a-SiOₓ (x = 1.5, Si$_{44}$O$_{66}$ model), reaction Si-Si + H2O → Si-OH + H-Si of one molecule with one Si-Si bond, at one 2.42 Å bond picked for a low transition state and for a low product, with the attacked Si bonded to 2 O and 2 Si, and the leaving Si to 2 O and 2 Si at angles of 102°, 111° and 117° to the bond, with the molecule beside it, before it reacts; r²SCAN+rVV10 (remark: the glass is a bond-switching model); distance of the leaving Si from the Si under attack: 2.40 Å; Si–O distance (attacked atom to the molecule's O): 2.83 Å; O–H distance (O from the molecule, H the transferred atom): 0.97 Å; distance between the leaving Si and the transferred H: 3.21 Å
hydrogenated amorphous silicon, with 10% H (modelled as H12Si108), reaction Si-Si + H2 → Si-H + H-Si of one molecule with one Si-Si bond, at one 2.34 Å bond picked for a low transition state, with the attacked Si bonded to 4 Si, and the leaving Si to 4 Si at angles of 93°, 104° and 139° to the bond, in the product; r²SCAN+rVV10 (remark: a learned potential made the glass); distance of the leaving Si from the Si under attack: 3.12 Å; Si(attacked)–H(attacking, from the molecule) distance: 1.50 Å; distance between the attacking H of the molecule and the transferred H: 2.28 Å; distance between the leaving Si and the transferred H: 1.49 Å
amorphous Si$_{40}$C$_{44}$H$_{60}$ (SiC:H, [H] = 42 at.%), reaction Si-Si + HF → Si-F + H-Si of one molecule with one Si-Si bond, at one 2.47 Å bond picked for a low transition state, with the attacked Si bonded to 3 C and 1 Si, and the leaving Si to 3 C and 1 Si at angles of 101°, 110° and 119° to the bond, in the product; r²SCAN+rVV10 (remark: the glass is a bond-switching model); distance of the leaving Si from the Si under attack: 3.58 Å; Si–F distance (attacked atom to the molecule's F): 1.63 Å; F–H distance (F from the molecule, H the transferred atom): 1.99 Å; distance between the leaving Si and the transferred H: 1.46 Å
a-SiOₓ (x = 1.75, Si$_{40}$O$_{70}$ model), reaction Si-Si + HF → Si-F + H-Si of one molecule with one Si-Si bond, at one 2.37 Å bond picked for a low transition state, with the attacked Si bonded to 3 O and 1 Si, and the leaving Si to 3 O and 1 Si at angles of 107°, 110° and 112° to the bond, in the product; r²SCAN+rVV10 (remark: the glass is a bond-switching model); distance of the leaving Si from the Si under attack: 3.61 Å; Si–F distance (attacked atom to the molecule's F): 1.60 Å; F–H distance (F from the molecule, H the transferred atom): 2.30 Å; distance between the leaving Si and the transferred H: 1.45 Å
Si-rich a-SiN:H with 13 at.% H (Si$_{52}$N$_{56}$H$_{16}$ model), reaction Si-Si + HF → Si-F + H-Si of one molecule with one Si-Si bond, at one 2.44 Å bond picked for a low product, with the attacked Si bonded to 3 N and 1 Si, and the leaving Si to 3 N and 1 Si at angles of 90°, 114° and 119° to the bond, in the product; r²SCAN+rVV10 (remark: the glass is a bond-switching model); distance of the leaving Si from the Si under attack: 3.97 Å; Si–F distance (attacked atom to the molecule's F): 1.61 Å; F–H distance (F from the molecule, H the transferred atom): 4.11 Å; distance between the leaving Si and the transferred H: 1.48 Å